Q: What does r2SCAN on r2SCAN+rVV10 geometries give for a Br atom (bonded to Si; one of 2 alike) of intact adsorbed SiBr4 on bare RuAl(110) (coverage 1.00 per nm²) (remark: at best metastable, as a reacted form is lower; a charge-transfer final state, so the main line may lie higher)?
A: The Bader charge on Br in the core-hole state, including the charge of the hole is -0.06 e and the number of electrons gained by the adsorbate on core-hole formation from Bader analysis, which overestimates the charge transfer is 0.90.

Q: What does r2SCAN on r2SCAN+rVV10 geometries give for a Br atom (bonded to H, and to Ru of the surface) of intact adsorbed HBr on adsorbate-free Ru(0001) (adsorbed at a surface density of 0.99 × 10¹⁴ per cm²) (remark: at best metastable, as a reacted form is lower)?
A: The ground-state QTAIM charge of Br is -0.10 e, the Bader charge on Br in the core-hole state, including the charge of the hole is 0.22 e and the number of electrons gained by the adsorbate on core-hole formation from Bader analysis, which overestimates the charge transfer is 0.67.

Q: What does r2SCAN on r2SCAN+rVV10 geometries give for a Br atom (bonded to 3 Cu of the surface; one of 2 alike) of reacted SnBr4 (split into Br2Sn (on Cu) and 2 × Br (on Cu)) on adsorbate-free Cu(111) (adsorbed at a surface density of 1.14 × 10¹⁴ per cm²) (remark: other products may be lower)?
A: The ground-state QTAIM charge of Br is -0.47 e, the Bader charge on Br in the core-hole state, including the charge of the hole is 0.02 e, the number of electrons gained by the adsorbate on core-hole formation from Bader analysis, which overestimates the charge transfer is 0.65 and the range of initial-state Br 3d5/2 core-level shifts among like atoms (max − min) is 0.08 eV.

Task: estimate the DFT (r2SCAN) result for Br trapped at a vacancy in Ir [Fm-3m] (Br next to 12 Ir).
Answer: Bader charge on Br 0.02 e and V$_{Bader}$(Br) 14.1 Å^3